Calculated properties

Q: What does HSE06 give for a neutral Nb monovacancy in Nb2VSi2 (P4/mbm) (30-atom simulation cell, with respect to the elemental phases) (remark: doubtful: it includes the strain energy of another functional's geometry)?
A: The ΔE_f is 3.15 eV.

Q: What does r²SCAN+rVV10 give for a neutral Po interstitial in NiPo (P63/mmc) (32-atom cell, Ni-rich)?
A: The ΔE_f is 4.79 eV.